Co1 Si1 [Pnma, no. 62] by rSCAN (remark: doubtful: it includes the strain energy of another functional's geometry) → formation energy -0.39 eV atom⁻¹ [lab value: Co1 Si1 (P213): formation enthalpy -100.4 kJ/mol (298 K)]
HfZrS4 [P21/m], (010) surface, 5.6 Å film by PBE → conduction band minimum below the vacuum level 4.24 eV
Mo1 Nb1 [R-3m, no. 166] by PBE → mean density of states in a window of roughly ±0.4 eV centred on EF 0.655 states/eV per atom
NaTl-type LiZn [Fd-3m], (111) surface, 10.5 Å film by PET-OMat-S (machine-learned potential) → surface energy σ 1.22 J/m2
Ge1 O8 Si1 Zn4 [I-4, no. 82], neutral vacant Zn site (Va_Zn), 28-atom cell by vdW-DF2 → net spin magnetisation per cell 2 Bohr magnetons, largest local magnetic moment (spin contribution) 0.285 Bohr magnetons
(110) Ge1 Mo1 Si3 W1 surface [P4mm, no. 99], 6.8 Å film by PBEsol → surface energy σ 2.31 J/m2
(010) Al2 As3 Ga1 surface [Imm2, no. 44], 6.1 Å film by r²SCAN → conduction band minimum below the vacuum level 4.80 eV
Ga1 In2 Se1 Te2 [P3m1, no. 156], Pb replacing In (Pb_In) (next to 6 Te), 25% Pb by PBEsol → mean density of states in a window of roughly ±0.4 eV centred on EF 0.366 states/eV per atom